Calculated properties

r²SCAN gives a substrate-free layer, 2.23 nm thick, parallel to the (0001) plane of rhenium (P6_3/mmc, #194) (thickness of 10 atomic planes) an optimized spacing between layers 1 and 2, counted from the top surface of 2.083 Å, an optimized spacing between layers 2 and 3, counted from the top surface of 2.324 Å and an optimized spacing between layers 3 and 4, counted from the top surface of 2.156 Å.